compound  space group  case  theory  result
WC-type NbN  -  zinc at the niobium position, 25% Zn  revTPSS  density of states N(E) averaged over approximately EF ± 0.4 eV 0.447 states/eV per atom
orthorhombic Sc5Fe2Cu  Fmmm  neutral vacancy on the iron sublattice, 32-atom cell, from the pure elements  PET-OMat-S (machine-learned potential)  defect formation enthalpy ΔHf 0.4 eV
D019 WIr3  P63/mmc  Ta substituting for Ir, 1 in 18  r2SCAN  unit-cell edge length a 5.522 angstrom; c 4.415 angstrom; average distance from the impurity site to the 12 nearest atoms 2.754 angstrom; relative variation of the volume per atom 1.033 %
cubic La7In  Fm-3m  -  r2SCAN  unit-cell edge length a 10.31 angstrom
hexagonal Ti4Ir3  P63/m  neutral interstitial carbon, 28-atom cell  r2SCAN  maximum host-atom displacement 0.052 angstrom
monoclinic AgSi2Bi3  Cc  -  HSE06  calculated band gap Eg 0.0 eV
orthorhombic Pd13Ag3  Amm2  -  PBEsol  density of states N(E) averaged over approximately EF ± 0.4 eV 1.409 states/eV per atom
Hg5SeTe4  I-4  -  PET-MAD-S 1.6 (machine-learned potential)  B0 40 GPa